Computed values

Task: estimate the r²SCAN result for Cs<sub>2</sub>Li<sub>4</sub>Br<sub>5</sub>Cl [I-42m, #121] (+3.6% shear strain between [100] and [001]).
Answer: energy relative to the unstrained cell 1.552 meV/atom and shear stress 0.474 GPa

Q: What does GGA-PBEsol give for Pt<sub>3</sub>Pd<sub>3</sub>Ag<sub>3</sub>In<sub>2</sub>Si [Cmm2, #35]?
A: The density of states within about 0.4 eV of the Fermi level is 0.332 states/eV per atom.

Q: What does r²SCAN give for HfZr<sub>2</sub>O [Cmmm, #65] (on the lattice of HfTi2O)?
A: The mean distance to the nearest neighbour is 2.170 Å and the mean distance from the Zr site to its 2 nearest neighbours is 2.122 Å.

Task: estimate the r²SCAN result for InAlN<sub>2</sub> [R-3m, #166] (at 12 GPa).
Answer: lattice constant a 3.026 Å, lattice constant c 15.05 Å, density 7.087 g/cm³, mean distance to the nearest neighbour 2.106 Å, shortest distance from Al to its first shell of neighbours 2.056 Å and longest distance from Al to its first shell of neighbours 2.056 Å

Q: What does r²SCAN give for InGa<sub>2</sub>Se<sub>2</sub> [R3m, #160]?
A: The energy of formation is -0.37 eV/atom.

Task: estimate the HSE12s result for ScCu2In [Fm-3m] (on the lattice of GdCu2In).
Answer: lowest optical phonon at the zone centre (negative if imaginary) 85.12 cm⁻¹

Q: What does MS-B86bl give for In<sub>3</sub>Al<sub>2</sub>N<sub>4</sub>As [R3m, #160] (-3% biaxial strain in the (10-10) plane)?
A: The density of states within about 0.2 eV of the Fermi level is 0.053 states/eV per atom.

Task: estimate the r²SCAN result for Ti6PdSb [Pm-3].
Answer: density of states within about 0.2 eV of the Fermi level 0.919 states/eV per atom

Task: estimate the BEEF-vdW result for SnTe<sub>2</sub> (tin ditelluride) [P-3m1, #164].
Answer: lowest optical phonon at the zone centre (negative if imaginary) 89.60 cm⁻¹

Task: estimate the HSE result for InAlB<sub>2</sub>P<sub>4</sub> [Pmm2, #25] (at 7.5 GPa).
Answer: calculated smallest direct gap 0.955 eV

Task: estimate the GW (G0W0@PBEsol) result for SbPO<sub>4</sub> (antimony(III) phosphate) [Cmcm, #63].
Answer: calculated smallest direct gap 5.551 eV

Q: What does DD-RSH-CAM give for CsNaC<sub>2</sub> [Pmmn, #59]?
A: The calculated band gap is 6.40 eV.

Q: What does r²SCAN give for monoclinic barium bismuthate [C2/m, #12] (+2% biaxial strain in the (001) plane, other dimensions held)?
A: The lowest optical phonon at the zone centre (negative if imaginary) is 37.82 cm⁻¹.

Q: What does r²SCAN give for MgLaZnIn2 [I-4m2]?
A: The density of states within about 0.2 eV of the Fermi level is 0.274 states/eV per atom, the Drude plasma energy (mean over directions) is 3.722 eV, the Drude plasma energy (in the basal plane) is 4.081 eV, the Drude plasma energy (along c) is 2.872 eV, the resistivity times mean free path, ρλ (mean over directions) is 26.51 10⁻¹⁶ Ω m² and the resistivity times mean free path, ρλ (in the basal plane) is 23.84 10⁻¹⁶ Ω m².

Q: What does GAM give for NaK<sub>3</sub>S<sub>2</sub> [P-4m2, #115]?
A: The mean electron mass is 0.35 m_e.

Q: What does PBEsol+SOC give for AlGa [R-3m, #166] (on the lattice of MgGa)?
A: The density of states within about 0.2 eV of the Fermi level is 0.411 states/eV per atom and the mean Fermi velocity is 13.65 10⁵ m/s.

Q: What does vdW-DF-cx give for ScGaAl [P4/nmm, #129]?
A: The volume is 18.0 Å³/atom.

Task: estimate the HSE result for Hf<sub>2</sub>CuAl [Pmmm, #47].
Answer: density of states within about 0.2 eV of the Fermi level 0.519 states/eV per atom and mean Fermi velocity 5.074 10⁵ m/s

Q: What does MS1 give for CdHg4Te5 [R3m]?
A: The energy of formation is -0.28 eV/atom.

Task: estimate the r²SCAN result for Ta<sub>5</sub>Ru [Cmmm, #65] (+1.5% uniaxial strain along [100]).
Answer: volume 17.2 Å³/atom

Task: estimate the r²SCAN result for CdHg<sub>2</sub>Zn<sub>2</sub>Se<sub>5</sub> [R3m, #160].
Answer: volume 26.6 Å³/atom

Task: estimate the HSE result for Zn<sub>2</sub>CdHgS<sub>3</sub>Se [Pm, #6].
Answer: lowest optical phonon at the zone centre (negative if imaginary) 31.89 cm⁻¹

Q: What does HSEsol give for CaCd2As2 [P-3m1]?
A: The calculated band gap is 0.89 eV.

Q: What does HSE give for NbGa [Cmcm, #63]?
A: The lowest optical phonon at the zone centre (negative if imaginary) is 89.63 cm⁻¹.

Q: What does GGA-PBEsol give for BaSrInAsO<sub>6</sub> [F-43m, #216]?
A: The shear modulus (Hill average) is 87.31 GPa, the Young's modulus (Hill average) is 220.2 GPa, the elastic constant C11 is 276.8 GPa, the elastic constant C12 is 91.67 GPa and the elastic constant C44 is 83.98 GPa.

Q: What does HSE give for Cu<sub>2</sub>NiSiS<sub>4</sub> [I-42m, #121] (remark: not the ground state)?
A: The largest spin moment on one atom is 1.238 μB.

Q: What does GGA-PBEsol give for Sr<sub>2</sub>Ag<sub>2</sub>HfSe<sub>5</sub> [C2/m, #12]?
A: The volume is 24.3 Å³/atom.

Q: What does GGA-PBEsol give for Ti<sub>3</sub>Ta<sub>6</sub>MoW<sub>2</sub> [Immm, #71]?
A: The bulk modulus is 196 GPa.

Q: What does GGA-PBEsol give for Ga<sub>2</sub>NSb [P-4m2, #115] (remark: without LO-TO splitting)?
A: The top optical phonon is 448 cm-1.

Task: estimate the HSE result for RbCaSbI<sub>6</sub> [P312, #149] (+1.5% biaxial strain in the (0001) plane).
Answer: calculated band gap 3.24 eV

Q: What does r²SCAN give for Sr2Rh3Zn [R-3m]?
A: The resistivity times mean free path, ρλ (along c) is 55.01 10⁻¹⁶ Ω m².

Q: What does HISS give for LaScGa<sub>2</sub> [P4/mmm, #123] (+0.5% uniaxial strain along [001])?
A: The volume is 22.6 Å³/atom.